Calculated properties

ordered Sn0.25Si0.25Ge0.5 (#160) by GAM => calculated band gap 0.00 eV
InGaAl2N4 (R3m) by hybrid DFT (HSE06) => calculated smallest direct gap 2.194 eV
Ta4Cr3 (#139) by hybrid DFT (HSE06) => formation energy 0.37 eV per atom
SrPbSn2O6 (#146), under uniaxial strain of +0.8% in the [0001] direction by DFT (r2SCAN) => mean transverse strain -0.176 %